Simulation summary

Calculations on monoclinic GeN4Si2 (P21/m, monoclinic) with DFT-PBEsol yield a lattice parameter a of 7.744 Å, a unit-cell edge length b of 2.966 Å, a cell parameter along the c axis of 7.775 Å, a mass density of 3.955 g/cc, a mean nearest-neighbour distance of 1.749 Å and a conventional-cell β of 119.6 °.